[r2SCAN+rVV10 on rescaled rev-vdW-DF2 geometries] a layer of atomic O on the Si/Ti-terminated Ti5Si3(0001) surface, 4.2 O atoms/nm² (remark: the same calculation in rev-vdW-DF2 missed its lab check on pure metals; the slab may have a lower magnetic state): mean adsorption energy per O atom (O taken from gaseous H2O minus H2, negative if exothermic) = -2.28 eV
[r2SCAN+rVV10 on rescaled rev-vdW-DF2 geometries] layer of atomic O on the Si-terminated C49-TiSi2(021) surface, axes a < c < b, 4.9 O atoms/nm² (remark: the same calculation in rev-vdW-DF2 missed its lab check on pure metals; the real surface would probably be partly covered by its own adatoms): mean adsorption energy per O atom (O taken from gaseous H2O minus H2, negative if exothermic) = -1.36 eV